DFT results

Task: estimate the rSCAN result for a neutral missing Ga atom (site 1 of 5) in monoclinic ordered GaP0.6As0.4 (Cm) (30-atom cell, from the pure elements) (remark: doubtful: it includes the strain energy of another functional's geometry).
Answer: energy of formation 3.42 eV

Task: estimate the PBE result for neutral Se on the Te site in a sheet of WSeTe (36-atom cell, from the pure elements) (remark: doubtful: it includes the strain energy of another functional's geometry).
Answer: energy of formation -0.96 eV

Task: estimate the r2SCAN+rVV10 result for a neutral H interstitial in Ge3N4 (P31c) (28-atom cell, N-rich) (remark: doubtful: it includes the strain energy of another functional's geometry).
Answer: energy of formation 1.84 eV

Task: estimate the LDA result for a neutral N vacancy in HfZrN2 (P-6m2) (36-atom cell, from the pure elements) (remark: doubtful: it includes the strain energy of another functional's geometry).
Answer: energy of formation 4.69 eV

Q: What does PBE give for a neutral Sc vacancy in rock-salt ScN (Fm-3m) (32-atom cell, N-rich)?
A: The energy of formation is 5.36 eV.

Q: What does PBEsol give for a neutral native Al interstitial in tetragonal AlGa2As3 (P-4m2) (24-atom cell, from the pure elements)?
A: The energy of formation is 2.49 eV.

Q: What does PBE give for a neutral native Ba interstitial in orthorhombic BaLi2Si (Pmmn) (32-atom cell, from the pure elements)?
A: The energy of formation is 2.19 eV.

Q: What does PET-MAD-S 1.6 (machine-learned potential) give for a neutral S vacancy (site 2 of 5) in Cu6SeS5 (P3m1) (36-atom cell, from the pure elements)?
A: The energy of formation is 1.64 eV.

Q: What does MACE-MPA-0 (machine-learned potential) give for a neutral missing Mg atom (site 2 of 2) in monoclinic ZnCdMg4O6 (P2/m) (24-atom cell, from the pure elements)?
A: The energy of formation is 6.37 eV.

Task: estimate the PBEsol result for neutral interstitial H in cubic VGe3 (Pm-3n) (32-atom cell, Ge-rich).
Answer: energy of formation 0.67 eV

Task: estimate the PBEsol result for a neutral missing Ru atom in tetragonal Al2NiRu (P4/mmm) (32-atom cell, from the pure elements).
Answer: energy of formation 2.05 eV

Q: What does r2SCAN give for a neutral In vacancy in AlInO3 (R3c) (40-atom cell, from the pure elements)?
A: The energy of formation is 8.59 eV.

Task: estimate the MACE-MPA-0 (machine-learned potential) result for a neutral Mg vacancy in MgZnO2 (P-4m2) (32-atom cell, from the pure elements).
Answer: energy of formation 6.81 eV

Task: estimate the LDA result for a neutral missing Hf atom (site 2 of 2) in orthorhombic ZrHf2CN2 (Imm2) (under -1% of biaxial strain in the (001) plane (on the ordered crystal's own axes), 30-atom cell, from the pure elements).
Answer: energy of formation 4.96 eV

Q: What does PBE give for a neutral missing Nb atom in lithium niobite (LiNbO2) (32-atom cell, from the pure elements) (remark: doubtful: it includes the strain energy of another functional's geometry)?
A: The energy of formation is 3.58 eV.

Task: estimate the SevenNet-0 (machine-learned potential) result for a neutral Cs interstitial in CsBe2BO3F2 (R32) (36-atom cell, from the pure elements).
Answer: energy of formation 1.27 eV

Q: What does r2SCAN give for a neutral missing In atom in hexagonal InScO3 (P6_3/mmc) (30-atom cell, from the pure elements)?
A: The energy of formation is 9.23 eV.

Task: estimate the PBEsol result for a neutral native C interstitial in orthorhombic silicon carbide (SiC) (Imm2) (under -3% of biaxial strain in the (110) plane, 32-atom cell, C-rich).
Answer: energy of formation 7.18 eV

Q: What does PBE+D3(BJ) give for a neutral Se vacancy (next to 3 Sn) in SnPtS2Se2 (P3m1) (24-atom cell, from the pure elements)?
A: The energy of formation is 1.26 eV.

Task: estimate the PET-OMat-S (machine-learned potential) result for neutral Al on the Sc site (site 2 of 2) in rhombohedral ordered Sc0.4In0.4Al0.2N (R3m) (40-atom cell, from the pure elements).
Answer: energy of formation 2.00 eV

Task: estimate the LDA result for neutral interstitial O in w-aluminum nitride (36-atom cell, Al-rich) (remark: doubtful: it includes the strain energy of another functional's geometry).
Answer: energy of formation 0.81 eV

Q: What does r2SCAN give for a neutral missing S atom in stannite-type HgCu2GeS4 (under +1.5% of biaxial strain in the (001) plane, 32-atom cell, from the pure elements) (remark: doubtful: it includes the strain energy of another functional's geometry)?
A: The energy of formation is 1.63 eV.

Task: estimate the RPBE result for a neutral missing Si atom (site 4 of 8) in trigonal GeSi2 (P3m1) (48-atom cell, Ge-rich) (remark: doubtful).
Answer: energy of formation 2.40 eV

Q: What does r2SCAN give for neutral Al on the Si site (site 1 of 2) in kyanite (Al2SiO5) (P-1) (32-atom cell, from the pure elements)?
A: The energy of formation is 2.46 eV.

Task: estimate the LDA result for a neutral S vacancy (site 1 of 4) in Hf3TiS8 (P2/m) (24-atom cell, from the pure elements) (remark: doubtful: it includes the strain energy of another functional's geometry).
Answer: energy of formation 3.98 eV

Q: What does PBE give for a neutral missing O atom (next to 1 Ir, 1 Mo and 1 Ru) in orthorhombic IrRuMo2O8 (Cmmm) (24-atom cell, from the pure elements)?
A: The energy of formation is 3.27 eV.

Task: estimate the MS2 result for a neutral native Se interstitial in monoclinic AlNa3GeSe (Cc) (24-atom cell, from the pure elements) (remark: doubtful: it includes the strain energy of another functional's geometry).
Answer: energy of formation -1.52 eV

Q: What does PET-OMat-S+D3(BJ) (machine-learned potential) give for a neutral Sb-on-Se antisite (3-fold site) in Sb2Se2Te (R3m) (35-atom cell, from the pure elements)?
A: The energy of formation is 0.71 eV.

Task: estimate the PET-MAD-S 1.6 (machine-learned potential) result for neutral Pd on the As site in tetragonal CdPd5As (P4/mmm) (28-atom cell, from the pure elements).
Answer: energy of formation 3.27 eV

Task: estimate the SevenNet-0 (machine-learned potential) result for a neutral missing Ge atom in antifluorite magnesium germanide (24-atom cell, Mg-rich).
Answer: energy of formation 1.26 eV

Q: What does PBEsol give for a neutral O vacancy (4-fold site) in HfO2 (Pca21) (24-atom cell, Hf-rich)?
A: The energy of formation is 0.88 eV.

Q: What does MACE-MPA-0 (machine-learned potential) give for a neutral missing Al atom (site 1 of 3) in rhombohedral ordered Al1.5Ga0.5O3 (R3) (40-atom cell, from the pure elements)?
A: The energy of formation is 11.93 eV.